{"compound": "(11-20) RuNiCu2 surface", "space_group": "R3m", "system": "d_slab = 6.4 Å", "method": "GGA-PBEsol", "WF [eV]": 4.64}
{"compound": "half-Heusler LuPdBi", "space_group": "F-43m", "method": "MACE-MPA-0 (machine-learned potential)", "mean atomic volume [Å^3/atom]": 24.2}
{"compound": "PtAuBi2", "space_group": "R-3m", "system": "(11-20) surface, 4.0 Å film", "method": "r²SCAN", "γ_surf [J m-2]": 0.64}
{"compound": "La6ZrO12", "space_group": "R-3", "system": "neutral Cu interstitial, 38-atom supercell, elemental reference states", "method": "GGA-PBEsol", "formation energy [eV]": -1.79}
{"compound": "HfZrCTe", "space_group": "P63mc", "system": "neutral Te vacancy, 32-atom supercell, elemental reference states", "method": "PET-OMAD-S (machine-learned potential)", "formation energy [eV]": 2.54}
{"compound": "CV2", "system": "(110) slab, thickness ~7 Å, Ti replacing the outermost V atoms", "method": "r²SCAN", "electronic density of states near the Fermi level (within about 0.2 eV) [states/eV per atom]": 0.870}
{"compound": "Te2Se", "space_group": "R3m", "system": "isolated sheet, thickness 1 layer", "method": "r²SCAN+D4", "cleaving energy [J m-2]": 0.29}
{"compound": "Ca3Zn2Ga9", "space_group": "C2/m", "system": "Ba substituting for Ca (12-fold site), 1 out of 6", "method": "HSE", "electronic density of states near the Fermi level (within about 0.4 eV) [states/eV per atom]": 0.301}
{"compound": "NiBi2F8", "system": "neutral Bi vacancy in a sheet, 33-atom supercell", "method": "r²SCAN", "calculated widest gap in the density of states around E_F [eV]": 1.098, "calculated HOMO-LUMO energy gap ΔE_HL [eV]": 0.110}
{"compound": "(111) Fe3As surface", "space_group": "Pm-3m", "system": "d_slab = 8.3 Å", "method": "r²SCAN+rVV10", "remark": "doubtful", "γ_surf [J m-2]": 1.75}
{"compound": "CaMg8", "space_group": "I4/mmm", "method": "r²SCAN+D3(BJ)", "electronic density of states near the Fermi level (within about 0.4 eV) [states/eV per atom]": 0.445}
{"compound": "Ba3ZrRu2O9", "space_group": "P63/mmc", "system": "Sb substituting for Ru, 1 out of 4", "method": "r²SCAN+D3(BJ)", "electronic density of states near the Fermi level (within about 0.4 eV) [states/eV per atom]": 0.410}
{"compound": "ZrTi2C3", "space_group": "I4/mmm", "system": "Si substituting for C (next to 2 Ti and 4 Zr), 1 out of 15", "method": "LDA", "remark": "doubtful: it includes the strain energy of another functional's geometry", "energy of substitution [eV]": 3.43}
{"compound": "FeIr2Ni", "space_group": "I-4m2", "system": "(100) surface, 7.3 Å film", "method": "HSE", "remark": "doubtful: it includes the strain energy of another functional's geometry", "γ_surf [J m-2]": 2.45}
{"compound": "Rb2NaNbOF5", "space_group": "I4mm", "system": "neutral Rb vacancy, 30-atom supercell, elemental reference states", "method": "PET-MAD-S 1.6 (machine-learned potential)", "formation energy [eV]": 1.34}
{"compound": "Sc3AsTe", "space_group": "P21/m", "system": "(100) surface, 12.8 Å film", "method": "HSE", "calculated electronic band gap [eV]": 0.00}
{"compound": "(010) Rb2LiAs surface", "space_group": "Cmcm", "system": "d_slab = 8.2 Å", "method": "HSE", "E_vac − E_CBM [eV]": 1.10}
{"compound": "HfSeTe", "system": "sheet", "method": "r²SCAN+D3(BJ)", "ionisation energy [eV]": 4.96}
{"compound": "Nb3W2Mo2", "space_group": "Fmmm", "method": "r²SCAN", "lattice constant a [angstrom]": 3.206, "lattice constant b [angstrom]": 4.560, "unit-cell parameter c [angstrom]": 31.81, "mass density [g cm⁻³]": 11.97, "avg. NN distance r_NN [angstrom]": 2.732, "average distance d_avg from Nb to the 8 nearest atoms [angstrom]": 2.809}
{"compound": "RuCu3Zn4", "space_group": "P4/mmm", "system": "neutral Ru-on-Zn antisite, 32-atom supercell", "method": "AM05", "electronic density of states near the Fermi level (within about 0.4 eV) [states/eV per atom]": 0.419}
{"compound": "Hf4Co7Ge6", "space_group": "Im-3m", "system": "Ir substituting for Co (6-fold site), 1 out of 14", "method": "mBEEF", "electronic density of states near the Fermi level (within about 0.4 eV) [states/eV per atom]": 0.477}
{"compound": "Cs2MoCl4I2", "space_group": "I4/mmm", "system": "neutral Cl vacancy, 36-atom cell, from the pure elements", "method": "HSE", "remark": "doubtful: it includes the strain energy of another functional's geometry", "formation energy [eV]": 1.58}
{"compound": "(11-20) Cu2Al3 surface", "space_group": "P-3m1", "system": "d_slab = 8.2 Å", "method": "r²SCAN+D4", "remark": "doubtful", "electronic density of states near the Fermi level (within about 0.2 eV) [states/eV per atom]": 0.226}
{"compound": "Ti4SnBiN2", "space_group": "P-6m2", "system": "neutral Bi vacancy, 32-atom supercell, elemental reference states", "method": "r²SCAN+rVV10", "remark": "doubtful", "formation energy [eV]": 0.70}